The Cd-Fe pair (Cd_Ga–Fe_Ga) in GaN (charge -1, spin 5/2, about Cs symmetry, nucleus: Ga with 4 N at 1.94 to 1.95 Å, 3.17 Å from the atom with the most spin, mean of 2 alike, the higher in isotropic coupling's size of 2 such) was studied in hybrid DFT (HSE06) (remark: the isotropic part lacks core polarization), where its principal ⁶⁹Ga hyperfine value (smallest in size) equals 5.06 MHz, its principal ⁶⁹Ga hyperfine value (middle in size) equals 5.85 MHz and its principal ⁶⁹Ga hyperfine value (largest in size) equals 8.07 MHz.